Calculated properties

Task: estimate the DFT (PBEsol) result for the Ba-Y-Pt compound BaYPt4 [F-43m, No. 216].
Answer: lowest optical phonon at the zone centre (negative if imaginary) 73.86 cm⁻¹

Task: estimate the MACE-MPA-0 (machine-learned potential) result for the Sr-In-Sn compound Sr2In6Sn [P-3m1, No. 164].
Answer: lowest optical phonon at the zone centre (negative if imaginary) 12.23 cm⁻¹

Q: What does r2SCAN meta-GGA give for Pu [Fddd] (remark: doubtful)?
A: The lowest optical phonon at the zone centre (negative if imaginary) is 120.4 cm⁻¹.

Task: estimate the SevenNet-0 (machine-learned potential) result for SbGaBr6 [R-3].
Answer: lowest optical phonon at the zone centre (negative if imaginary) -27.67 cm⁻¹

Q: What does SevenNet-0 (machine-learned potential) give for Cu2TlAlSe4 [I-42m]?
A: The lowest optical phonon at the zone centre (negative if imaginary) is 38.74 cm⁻¹.

Task: estimate the DFT (PBEsol) result for Fe8Co4GaGe3 [P-43m].
Answer: lowest optical phonon at the zone centre (negative if imaginary) 113.9 cm⁻¹

Q: What does DFT (PBEsol) give for scheelite-type NaO4I [I41/a]?
A: The lowest optical phonon at the zone centre (negative if imaginary) is 87.10 cm⁻¹, the mean electronic relative permittivity is 3.354 and the long-wavelength refractive index (mean over directions) is 1.831.
Experiment gives it a refractive index of 1.705 (H0_4, tetragonal, at 589 nm, in the basal plane).

Q: What does SevenNet-0+D3(BJ) (machine-learned potential) give for lanthanum silver oxide (La3AgO6) [P2/m, No. 10]?
A: The lowest optical phonon at the zone centre (negative if imaginary) is 58.87 cm⁻¹.

Task: estimate the r²SCAN+D3(BJ) result for CCl3F3Si [C2/m] (at 2 GPa).
Answer: lowest optical phonon at the zone centre (negative if imaginary) 16.07 cm⁻¹

Task: estimate the DFT (PBEsol) result for RbAsF4 [C2, No. 5].
Answer: lowest optical phonon at the zone centre (negative if imaginary) 62.07 cm⁻¹

Task: estimate the PET-OMAD-S (machine-learned potential) result for MgRh4In3 [Cmmm].
Answer: lowest optical phonon at the zone centre (negative if imaginary) 99.89 cm⁻¹

Task: estimate the DFT (PBEsol) result for Zr2CoAs2 [P63/mmc].
Answer: lowest optical phonon at the zone centre (negative if imaginary) -143.4 cm⁻¹

Task: estimate the rigid-ion Morse (force field) result for barium aluminum zirconium oxide (BaAl2ZrO6) [P21/c, No. 14].
Answer: lowest optical phonon at the zone centre (negative if imaginary) 30.61 cm⁻¹

Q: What does HSE06+D3(BJ) give for C46H54Si2 [P-1] (remark: doubtful: the cell isn't fully relaxed)?
A: The lowest optical phonon at the zone centre (negative if imaginary) is 28.31 cm⁻¹.

Q: What does PET-MAD-S 1.6+D3(BJ) (machine-learned potential) give for GeBiSe [C2/m]?
A: The lowest optical phonon at the zone centre (negative if imaginary) is 36.17 cm⁻¹.

Q: What does rVV10 give for the Mn-Fe-Co-Pt compound MnFe4Co2Pt [I4/mmm, No. 139]?
A: The lowest optical phonon at the zone centre (negative if imaginary) is 84.70 cm⁻¹.

Q: What does HSE12s give for tungsten gallium carbide (W2GaC) [R-3m, No. 166]?
A: The lowest optical phonon at the zone centre (negative if imaginary) is 62.56 cm⁻¹.

Task: estimate the PET-MAD-S 1.6 (machine-learned potential) result for CuAg2GeSe2Te2 [P1, No. 1].
Answer: lowest optical phonon at the zone centre (negative if imaginary) 14.76 cm⁻¹

Task: estimate the SevenNet-l3i5 (machine-learned potential) result for lead osmium fluoride (PbOsF6) [R-3, No. 148].
Answer: lowest optical phonon at the zone centre (negative if imaginary) -49.51 cm⁻¹

Q: What does PET-OMat-S (machine-learned potential) give for the V-Ru-Co-Ni compound VRuCoNi [Pmmm, No. 47]?
A: The lowest optical phonon at the zone centre (negative if imaginary) is 159.6 cm⁻¹.

Task: estimate the DFT-LDA result for a nanosheet of magnesium chloride (MgCl2).
Answer: lowest optical phonon at the zone centre (negative if imaginary) 160.6 cm⁻¹

Task: estimate the DFT (PBEsol) result for the In-La-Au-Zn compound InLaAu2Zn2 [C2/m, No. 12] (remark: doubtful: it relaxed to a cell whose proportions differ from the given one's by over 8%).
Answer: lowest optical phonon at the zone centre (negative if imaginary) 40.86 cm⁻¹

Task: estimate the DFT-LDA result for ordered Cd0.5Hg0.5S0.5Te0.5 [P3m1, No. 156] (+1% biaxial strain in the (11-20) plane).
Answer: lowest optical phonon at the zone centre (negative if imaginary) 24.77 cm⁻¹

Task: estimate the Stillinger-Weber (force field) result for Hg6S5Se [P31m, No. 157].
Answer: lowest optical phonon at the zone centre (negative if imaginary) 52.96 cm⁻¹

Q: What does MACE-MPA-0+D3(BJ) (machine-learned potential) give for ordered AlP0.875As0.125 [Fmm2, No. 42]?
A: The lowest optical phonon at the zone centre (negative if imaginary) is 105.3 cm⁻¹.

Task: estimate the EAM (force field) result for Co5Cu2 [Immm].
Answer: lowest optical phonon at the zone centre (negative if imaginary) 70.19 cm⁻¹

Q: What does PET-OMat-S (machine-learned potential) give for NbCr2InB4 [Pmmm]?
A: The lowest optical phonon at the zone centre (negative if imaginary) is 83.73 cm⁻¹.

Q: What does PET-OMat-S (machine-learned potential) give for rubidium ruthenium sulfide (RbRuS2) [C2/c, No. 15]?
A: The lowest optical phonon at the zone centre (negative if imaginary) is 50.03 cm⁻¹.

Q: What does HISS give for WO3 [P6/mmm]?
A: The lowest optical phonon at the zone centre (negative if imaginary) is -354.0 cm⁻¹.

Q: What does PET-MAD-S 1.6+D3(BJ) (machine-learned potential) give for C22H14N2 [P21/c] (at 4.5 GPa)?
A: The lowest optical phonon at the zone centre (negative if imaginary) is 57.81 cm⁻¹.

Task: estimate the DFT (PBEsol) result for Nb2VAu2 [I4/mmm].
Answer: lowest optical phonon at the zone centre (negative if imaginary) 92.27 cm⁻¹

Q: What does DFT (PBEsol) give for V12Cu3Ni [I4/mmm]?
A: The lowest optical phonon at the zone centre (negative if imaginary) is 39.78 cm⁻¹.